Simulation summary

HSE06@PBE gives the (11-20) surface of AlBNAs (R3m) (4.9 Å film) (remark: doubtful: the step to a band edge, which was taken from another method's bands, may not hold here) a calculated E_gap of 1.18 eV.

r2SCAN+D3(BJ) predicts that a neutral vacancy on the sulfur sublattice (site 5 of 7) in W4SeS7 (Cm) (calculated in a cell of 24 atoms) has a calculated largest energy gap near the Fermi level of 0.632 eV and a calculated electronic gap between occupied and empty levels of 0.632 eV.

PBEsol gives a neutral vacancy on the oxygen sublattice (next to 2 W) in WO3 (P4/nmm) (calculated in a cell of 32 atoms) an average nearest-neighbor outward relaxation at the defect site of 0.159 angstrom and a largest host-atom relaxation distance of 0.171 angstrom.

PBE+D3(BJ) predicts that CuAu-ordered Ga2SbAs (P-4m2) has a mixing energy relative to GaSb and GaAs in the F-43m structure of 29.51 meV atom⁻¹.

LAK gives a 2D sheet of SnPt2S2TeSe3 a calculated E_gap of 1.82 eV.

PBEsol gives the (311) surface of diamond-cubic Ge (Fd-3m) (7.0 Å film, hydrogen-capped) a γ (relative to bulk and molecular H2) of 0.511 J m⁻².

PET-MAD-S 1.6 (machine-learned potential) gives a neutral Mg vacancy (next to 10 Mg and 2 Sb) in Mg14AgSb (P-6m2) (32-atom cell, from the pure elements) a ΔEf of 0.63 eV.

PBE+D3(BJ) predicts that neutral interstitial selenium in Pt2S2SeTe (Pm) (supercell size: 24 atoms, reference: pure elements) has a ΔEf of 2.42 eV.

HSE06 gives Nb substituting for Ta in TaAs2 (C2/m) (16.7% Nb) a calculated electronic gap between occupied and empty levels of 0.000 eV.

PBEsol predicts that a (110)-oriented surface of TiMg (Pm-3m) (11.8-Å-thick slab) has a surface energy γ of 1.41 J m⁻².

PBEsol predicts that a (100)-oriented surface of orthorhombic IrSi (11.1-Å-thick slab) has a surface energy γ of 2.86 J m⁻².

LDA predicts that a neutral interstitial hydrogen atom in Ba3Zr2O7 (I4/mmm) (supercell size: 24 atoms, reference: pure elements) (remark: doubtful: it includes the strain energy of another functional's geometry) has a ΔEf of 1.46 eV.